DFT results

Calculations on Y5Ni2In4 [Pbam] with r2SCAN yield a mean atoms-in-molecules (AIM) basin volume for Y of 17.2 Å^3, a mean atoms-in-molecules (AIM) basin volume for Ni of 22.1 Å^3 and a mean atoms-in-molecules (AIM) basin volume for In of 31.7 Å^3.
Calculations on orthorhombic Nb$_2$MnCaN$_4$ [No. 63] with r2SCAN (remark: metallic, and in good metals electrons carry most of the heat) yield a ratio of bulk to shear moduli (K/G) of 1.68, a longitudinal sound velocity v$_L$ of 7.63 km/s, a speed of sound (transverse waves) of 4.40 km/s, a Debye sound velocity v$_D$ of 4.88 km/s, a Debye temperature (Θ$_D$) of 644 K and a minimum lattice thermal conductivity κ$_{min}$ of 1.8 W/m·K.
With r2SCAN, we obtain for CaLaMg2 [P4/mmm] a hyperbolic bandwidth of 0.00 eV and an interband ε$_2$ averaged over 800–2500 nm of 32.
Calculations on rhombohedral OsNaK$_3$O$_6$ [No. 167] with r2SCAN with spin–orbit coupling yield a hole-band spin splitting of 0.00 meV, a valence-band linear Rashba/Dresselhaus spin-splitting coefficient of 0.00 eV Å, a conduction band spin-splitting energy of 0.00 meV and a spin-splitting strength α in the conduction band of 0.00 eV Å.